{"compound": "m-HfO₂", "system": "complex of a Sr-on-Hf substitution and a H interstitial defect, total magnetic moment 1 μB for q = +2 and 0 μB for q = +1, metastable configuration at q = +1", "method": "HISS", "remark": "such values missed their lab check", "effective mode energy in charge state +2, one-dimensional +2/+1 configuration coordinate [meV]": 27, "Franck–Condon shift dFC in charge state +1, from the geometry of charge state +2 [eV]": 1.50, "Huang–Rhys factor S for relaxation in charge state +1 from the geometry of charge state +2": 45, "effective mode energy in charge state +1, one-dimensional +2/+1 configuration coordinate [meV]": 29, "spectral width of the emission at T = 0 K (e⁻ capture, initial q = +2) [eV]": 0.56}